- alpha-dimagnesium tricarbide: HSE06 theoretical energy gap 2.45 eV
- TiSiP in P4/nmm: HSE06 theoretical energy gap 0.00 eV
- Au2CuSn4 in C2/m, at 1.5 GPa: WC theoretical energy gap 0.00 eV
- AlCdCsP2 in C2/m: r²SCAN theoretical energy gap 1.41 eV